First-principles data

* perovskite InCrO3, (100) face, 10.7-Å-thick slab: HSE06 (remark: not the ground state) calculated band gap 2.24 eV
* NaReF6 (sodium rhenium fluoride) (Fm-3m), (001) face, 8.4-Å-thick slab: HSE06 (remark: doubtful: differences from other cells or methods may come from unequal k-meshes, smearings or other settings) ionization energy 7.61 eV
* W3MoGe2Si6 (C2/m), neutral Ge vacancy defect (Vac(Ge)), 36-atom cell, μi = μi(pure element): MACE-MPA-0 (machine-learned potential) defect formation energy 1.10 eV
* Sn4S3Se2Te3 (P3m1), neutral S antisite on the Sn site (S(Sn)) (site 2 of 4), 36-atom simulation cell: OFR2 density of states within about 0.4 eV of the Fermi level 0.211 states/eV per atom
* intermetallic Be12W (I4/mmm), neutral W vacancy defect (Vac(W)), 52-atom cell, Be-rich growth conditions: PBEsol defect formation energy 1.82 eV
* intermetallic ZrCu5 (P6/mmm): OFR2 density of states within about 0.4 eV of the Fermi level 0.702 states/eV per atom
* intermetallic CrMn5 (Amm2): r²SCAN density of states within about 0.4 eV of the Fermi level 1.490 states/eV per atom
* AgCu (P4/nmm): HSE06 (remark: doubtful: it includes the strain energy of another functional's geometry) energy of formation 0.04 eV/atom
* radium difluoride (Fm-3m), (110) face, 6.7-Å-thick slab: HSE06 calculated smallest direct gap 6.663 eV
* BaScCuSe3 (barium scandium copper selenide) (P2_1/m): PBEsol elastic Debye temperature 267.8 K
* CaCoF4 (calcium cobalt fluoride) (I4_1/a), (001) face, 10.9-Å-thick slab: r²SCAN electron affinity 3.59 eV
* InBP2 (R3m), (11-20) face, 3.6-Å-thick slab: HSE06 calculated smallest direct gap 1.753 eV
* intermetallic MgCd2Sc6In3 (C2/m): r²SCAN mean distance from Mg to its 12 nearest neighbours 3.213 Å, mean distance from Cd to its 12 nearest neighbours 3.208 Å
* intermetallic ZrFe4Au (F-43m), Al replacing Fe (Al(Fe)), sublattice concentration 1/16: OFR2 density of states within about 0.4 eV of the Fermi level 0.793 states/eV per atom, spin polarisation near the Fermi level -38.71 %, net spin moment of the cell 31.06 μB, largest spin moment on one atom 2.335 μB
* MoSi2-type Ti2Pd, (101) face, 5.9-Å-thick slab: PBEsol surface energy 2.24 J/m2
* KAg2PSe4 (I-42m), (100) face, 13.7-Å-thick slab: HISS calculated smallest direct gap 2.238 eV